First-principles data

an Pb atom dissolved interstitially in amorphous Si3N4 (charge q = +1, EF − E_VBM = Eg/2, mean of the per-cell minimum-energy sites) was studied in HSE06 on r²SCAN geometries (remark: not checked against measurements; a learned potential made the glass; charge or spin leaves the guest in some cells; the guest binds to a flaw of the glass in some cells), where its dissolution energy with respect to a free Pb atom equals -0.09 eV.
Within rev-vdW-DF2, *CH3N → *CH2N + *H over Ru(0001) is found to have a C–H distance in the transition state, breaking bond of 1.55 Å, a TS imaginary mode frequency with a frozen slab (absolute value) of 858 1/cm, a q_ads(TS), net Bader charge of -0.59 e and a ZPE correction to the forward barrier of -0.15 eV.
Within vdW-DF2, B2H6/NiAl(110), clean surface (coverage 1.08 per nm², reacted: split into B2H5 (on Al and Ni) and H (on Ni), 2 B-H bonds opened) (remark: the same calculation in r2SCAN+rVV10 missed its lab check; other products may be lower) is found to have an adsorption energy of the reacted state relative to the gas-phase molecule (negative if exothermic) of 0.12 eV.
An O atom (bonded to 1 In and 3 Zn; 3.90 Å from the defect) at an O vacancy holding one H (charge +1; as H on metal; the missing O was bonded to 3 In and 1 Zn; nearest metals In at 2.1 Å, In at 2.1 Å, In at 2.5 Å, Zn at 2.7 Å and Ga at 3.1 Å) in a-InGaZnO4 obtained at a quenching rate of 3 K ps⁻¹ was studied in HSE06 on r²SCAN geometries (remark: such values missed their lab check; a learned potential made the glass), where its C_Q (e²qQ/h) of ¹⁷O equals -2.04 MHz.
Within DFT (PBEsol), magnesium-doped wurtzite ZnO (50% of cation sites) with dopants only in alternate basal planes (unstrained single-domain Zn24Mg24O48 supercell) (remark: not checked against measurements) is found to have a piezoelectric constant e33 of 1.51 C/m², a piezoelectric constant e31 of -0.60 C/m², a piezoelectric constant e15 of -0.45 C/m² and a piezoelectric modulus e31,f of a laterally clamped film of -1.48 C/m².
Within r²SCAN+rVV10, the etch step (*Si)2(*SiCl)SiCl + Cl(g) → (*Si)2SiCl2 + *SiCl• (Cl• breaking the Si-Si dimer bond) on (2×1)-reconstructed Si(100) carrying one Cl on every dimer atom (1.18 nm^2 surface supercell) (remark: without the halogen atom's spin-orbit coupling) is found to have a change in zero-point energy on adsorption, before reaction of 0.01 eV and a ZPE correction to the reaction energy (separated reactants → product) of 0.03 eV.
Within r²SCAN+rVV10, the reaction O-H* + HfCp(OMe)3 → O-Hf(C5H5)(OMe)2* + MeOH (HfCp(OMe)3 = (cyclopentadienyl)trimethoxohafnium) at a full inhibitor layer of bis(dimethylamino)dimethylsilane (bound by SiMe2(NMe2)2 + H* → SiC4H12N* + C2H7N; 1.7 per nm²) on OH-terminated amorphous HfO2 (6.7 OH nm⁻²) (simulation cell cross-section 1.19 nm²) (remark: not checked against measurements; includes a rearrangement of the surface; one patch of a glass that a learned potential made) is found to have a reaction energy from the separated reactants to the adsorbed products of -0.93 eV and a ΔE, separated reactants → separated products of -0.20 eV.
the aqueous species Zn(CH3S)(H2O)4⁺ (distorted trigonal bipyramidal, singlet, ligand bound by 1 thiol S; ligand, in any protonation state: methanethiolate) was studied in B3LYP-D4/C-PCM with no outer waters, where its bond length from Zn to the ligand's thiol S equals 2.265 Å, its shortest Zn–OH2 bond length equals 2.101 Å and its maximum Zn–O distance to coordinated water equals 2.218 Å.
vacancy-compensated Ca-doped ZrO2 in the antipolar Pbca structure, 3.12% Ca on cation sites, 1.56% V_O on O sites (Zr31CaO63 SQS supercell, one configuration, matched to the polar phase's (001) plane at +3% biaxial strain, own lowest-energy orientation) was studied in DFT-LDA (remark: not checked against measurements), where its minimum pseudocubic lattice parameter equals 4.867 Å, its pseudocubic lattice parameter bpc, with apc ≤ bpc ≤ cpc equals 5.171 Å and its longest pseudocubic lattice parameter equals 5.370 Å.
the elementary step CH2CC* → CHCC* + H* at the Al/Co-terminated (110) surface of CoAl was studied in rev-vdW-DF2 (remark: this method missed its lab check), where its forward activation barrier from the adsorbed reactant equals 0.83 eV.
Within transition-state theory on r²SCAN+rVV10, the reaction Si2H6(g) → SiH3* + SiH3* (dissociative adsorption) at two neighbouring rebonded atoms at a step's foot (bare Ge and bare Ge) on otherwise H-covered Si(001)-2×1 with rebonded SB steps (4.73 nm² cell) (remark: this method missed its lab check on barriers) is found to have a base-10 logarithm of the per-site rate (s⁻¹, per free site) of barrier crossing from the gas at 1 Torr and 400 °C of 2.4, a base-10 logarithm of the per-site rate (s⁻¹, per free site) of barrier crossing from the gas at 1 Torr and 600 °C of 2.3, a base-10 logarithm of the per-site rate (s⁻¹, per free site) of barrier crossing from the gas at 1 Torr and 800 °C of 2.3, a base-10 logarithm of the per-site rate (s⁻¹, per free site) of barrier crossing from the gas at 1 Torr and 1000 °C of 2.3, a log10 k (s⁻¹) for barrier crossing from the adsorbed state, 400 °C of 9.7 and a log10 k (s⁻¹) for barrier crossing from the adsorbed state, 600 °C of 10.2.
Within PBE0-D3(BJ) on r²SCAN+rVV10 geometries, the reaction Si-N + HF → Si-F + H-N of one molecule with one Si-N bond in hydrogenated amorphous silicon nitride (SiN:H) with 20% H (modelled as Si44N62H26) (at one 1.76 Å bond picked as typical, with the attacked Si bonded to 4 N, and the leaving N to 1 H and 2 Si at angles of 103° and 121° to the bond) (remark: the same calculation in r2SCAN+rVV10 missed its lab check on reaction energies; the glass is a bond-switching model; the attacked bond doesn't fully break) is found to have a reaction energy relative to the gas-phase molecule and the pristine glass (negative = exothermic) of 0.17 eV.